Computed values

LaSiGe [I-4m2], 1 + 1 superlattice
functional: PET-MAD-S 1.6 (machine-learned potential)
bulk modulus: 64 GPa